Task: estimate the DD-r²SCAN result for a pair made of an Al vacancy and Ca substituting for Al (VAl–CaAl) in wurtzite aluminum nitride [P63mc] (N↑ − N↓ equivalent to 2 μB at q = -2 and 1 μB at q = -3, higher-lying local minimum at q = -2) (remark: the pair isn't bound at some charges; such values missed their lab check).
Answer: free-to-bound emission linewidth at 0 K (electron capture in charge state -2) 0.57 eV

Q: What does HSE give for a pair made of Li at an interstitial site and a substitutional Au impurity (Li_{i}–Au_{Si}) in diamond cubic silicon (total magnetic moment 3 μB for q = +1 and 2 μB for q = 0) (remark: the spin is unsure; such values missed their lab check)?
A: The free-to-bound emission linewidth at 0 K (electron capture in charge state +1) is 0.12 eV and the emission FWHM at 0 K for hole capture in charge state 0 is 0.11 eV.

Task: estimate the HISS result for Fe at an interstitial site (Fe_{i}) in alpha-alumina [R-3c] (N↑ − N↓ equivalent to 0 μB at q = +2 and 1 μB at q = +1, higher-lying local minimum at q = +1) (remark: the spin is unsure; a lower electronic state was found; such values missed their lab check).
Answer: free-to-bound emission linewidth at 0 K (electron capture in charge state +2) 0.90 eV and emission FWHM at 0 K for hole capture in charge state +1 0.88 eV

Task: estimate the HISS result for a pair made of a Hf vacancy and W substituting for Hf (VHf–WHf) in baddeleyite-type hafnium oxide (total magnetic moment 0 μB for q = -2 and 1 μB for q = -3) (remark: such values missed their lab check).
Answer: free-to-bound emission linewidth at 0 K (electron capture in charge state -2) 0.53 eV

Task: estimate the HISS result for a Si-vacancy complex (VC–SiC) in diamond (carbon) (total magnetic moment 1 μB for q = -1 and 0 μB for q = -2) (remark: such values missed their lab check).
Answer: free-to-bound emission linewidth at 0 K (electron capture in charge state -1) 0.44 eV and emission FWHM at 0 K for hole capture in charge state -2 0.12 eV

Task: estimate the r²SCAN result for a pair made of N at an interstitial site and N substituting for C (N_{i}–N_{C}) in 4H-silicon carbide (k-type C site, M = 1 μB (q = +1), M = 0 μB (q = 0), metastable structure at q = 0) (remark: it has rearranged away from the named sites; such values missed their lab check).
Answer: free-to-bound emission linewidth at 0 K (electron capture in charge state +1) 0.33 eV

Task: estimate the HSE result for Bi on La's site in hexagonal La2O3 [P-3m1] (net spin 1 μB at charge -1 and 0 μB at charge -2) (remark: one charge is never the lowest (negative U); the same atoms are lower as another defect; the host also self-traps holes; such values missed their lab check).
Answer: emission FWHM at 0 K for hole capture in charge state -2 0.42 eV

Task: estimate the r²SCAN result for a pair made of a N vacancy and O substituting for N (VN–ON) in beta-silicon nitride (N sites with 3 Si ligands, mean bond length 1.73 Å, and 3 Si ligands, mean bond length 1.74 Å, net spin moment 1 μB when the charge is +1 and 0 μB when it is 0) (remark: one charge is never the lowest (negative U); such values missed their lab check).
Answer: free-to-bound emission linewidth at 0 K (electron capture in charge state +1) 0.62 eV